DFT results

Calculations on Sr₅Ca₃Ni₄ [P1] with HSE06 hybrid DFT yield a mean density of states in a window of roughly ±0.4 eV centred on E_F of 0.629 states/eV per atom.

With DFT (PBEsol), we obtain for a neutral Sb antisite on the P site (Sb_P) (site 1 of 3) in GaAlPSb [P3m1] (48-atom cell, from the pure elements) a formation energy E_f of 0.5 eV.

Calculations on a (110)-oriented gadolinium chromate(V) zircon surface (7.6 Å film) with DFT (PBEsol) yield a magnetic moment per atom of 1.3 μB per atom.

With DFT (PBEsol), we obtain for a neutral Li monovacancy (V_Li) (site 2 of 3) in Li₂US₃ [C2/m] (36-atom cell) an avg. 1NN radial relaxation around the defect (+ outward, − inward) of 0.080 Å and a maximum host-atom displacement Δr_max of 0.090 Å.

Calculations on a neutral In vacancy (site 2 of 3) in In3PAs2 [P21] (24-atom cell, from the pure elements) with OFR2 (remark: doubtful: it includes the strain energy of another functional's geometry) yield a formation energy E_f of 4.0 eV.

Calculations on Al₂C [P-3m1] with r2SCAN meta-GGA yield a formation enthalpy of -0.1 eV per atom.

Calculations on the (110) surface of FrTlCl3 [Fm-3m] (11.7 Å film) with r2SCAN meta-GGA yield an electron affinity (EA) of 5.1 eV.

With r2SCAN+D3(BJ), we obtain for a neutral I monovacancy (V_I) in Ca₂CdI₆ [P-31m] (27-atom cell) an avg. 1NN radial relaxation around the defect (+ outward, − inward) of 0.037 Å and a maximum host-atom displacement Δr_max of 0.311 Å.